Computed values

Formula; Symmetry; System; Functional; Result
Sr₃Ni₂Al₇; R3̄m; -; r²SCAN; "reflectance at 450 nm 50 %; reflectance at 550 nm 50 %; reflectance at 633 nm 53 %; reflectance at 650 nm 53 %"
Na₂AgOsCl₈; P2/m; -; r2SCAN+rVV10; "DOS effective mass m_d* of the conduction band 7.9 m0; effective density of states in the conduction band at 300 K 5.6e+20 cm^-3; energy separation to the next conduction band of the same spin 0.00 eV; m_h 1.8 m0; hole DOS mass m_dh 3.7 m0; N_v at 300 K 1.8e+20 cm^-3"
Ag₃GeS₄; I4̄2m; -; r²SCAN; "second-order elastic constant C11 72.0 GPa; second-order elastic constant C12 60.4 GPa; second-order elastic constant C13 55.7 GPa; second-order elastic constant C33 76.0 GPa; second-order elastic constant C44 18.5 GPa; second-order elastic constant C66 23.1 GPa"
Sc6MgBi2; P-62m; -; r²SCAN; "colour parameter L* 69; CIELAB red-green coordinate a* 5; CIE 1976 b* coordinate -3; CIELAB chroma C* 6"
Sc₄HfP₅; Immm; -; r²SCAN; "imaginary part of the dielectric constant due to interband transitions at 0.5 eV 16; imaginary part of the dielectric constant due to interband transitions at 0.75 eV 6.2; imaginary part of the dielectric constant due to interband transitions at 1 eV 7.3; imaginary part of the dielectric constant due to interband transitions at 1.25 eV 8.7; imaginary part of the dielectric constant due to interband transitions at 1.5 eV 9.2; imaginary part of the dielectric constant due to interband transitions at 2 eV 11"
Rb4YbI6; R-3c; -; r2SCAN+rVV10; "band gap pressure coefficient 204 meV/GPa; theoretical bandgap volume deformation potential α_V -2.68 eV; theoretical derivative of the smallest direct gap with respect to ln V -2.69 eV; bulk modulus B 13.2 GPa"
TiVZn; P2₁/m; -; r²SCAN; "number of 3d electrons per titanium atom in filled states 3.1; Ti 3d-band center vs. E_F (occupied states) -1.53 eV; number of 3d electrons per vanadium atom in filled states 4.0; V 3d-band center vs. E_F (occupied states) -1.50 eV; number of 3d electrons per zinc atom in filled states 9.9; Zn 3d-band center vs. E_F (occupied states) -7.31 eV"
Ho2CdGe2; P4/mbm; -; r²SCAN; "N_5d(E_F) of Ho in states/(eV·Ho atom) 0.48; N_4d(E_F) of Cd in states/(eV·Cd atom) 0.013; N_4s(E_F) of Ge in states/(eV·Ge atom) 0.004; N_4p(E_F) of Ge in states/(eV·Ge atom) 0.14"
Ca₄MgZn; P4/mmm; -; r²SCAN; "N_3d(E_F) of Ca in states/(eV·Ca atom) 0.76; N_3d(E_F) of Zn in states/(eV·Zn atom) 0.006"
SrF3; Cmcm; -; HSE06; theoretical smallest direct band-gap energy E_g,dir 3.34 eV
LaIr₃; R3̄m; Mössbauer signal from 193Ir nuclei; r²SCAN; site-averaged isomer shift δ_IS (rel. to Ir metal) 0.97 mm/s
Hf₄Co₅Zn; P4/mmm; -; r²SCAN; "average volume of hafnium atoms by Bader partitioning 13.8 Å^3; average volume of cobalt atoms by Bader partitioning 16.5 Å^3; average volume of zinc atoms by Bader partitioning 13.1 Å^3"
CaMg₁₄CrO₁₆; Pmmm; -; r2SCAN+U; "DOS effective mass m_d* of the conduction band 0.40 m0; effective density of states in the conduction band at 300 K 6.3e+18 cm^-3; energy separation to the next conduction band of the same spin 0.54 eV; energy separation to the opposite-spin conduction band minimum 0.33 eV; m_h 6.5 m0; hole DOS mass m_dh 5.1 m0"
Co₂Zn₂B; P4/mbm; -; r²SCAN; "average volume of cobalt atoms by Bader partitioning 11.2 Å^3; average volume of zinc atoms by Bader partitioning 11.8 Å^3; average volume of boron atoms by Bader partitioning 9.2 Å^3"
Rb₃Pa₂PuTe₆; C2/m; -; r2SCAN+rVV10; magnetization M 0.75 μB per atom
Li₂La₂Sb₂O; I4/mmm; -; r²SCAN; electronic density of states N(E_F) with SO coupling 0.009 per eV per atom